Calculated properties

| crystal | space group | functional | mean interatomic distance between bromine and its 6 nearest neighbouring atoms [Å] |
|---|---|---|---|
| monoclinic ordered FrBr0.4I0.6 | C2/m, monoclinic | HSE06 hybrid DFT | 3.803 |